Simulation summary

## Ti4Rh2Pt2Cu3AgAl4 (space group I-42m, tetragonal)
r2SCAN-L results
remark: doubtful: it includes the strain energy of another functional's geometry
mixing energy relative to Ti2RhPtCu2Al2 and Ti2RhPtAg2Al2 in the P-4m2 structure: 7.217 meV atom⁻¹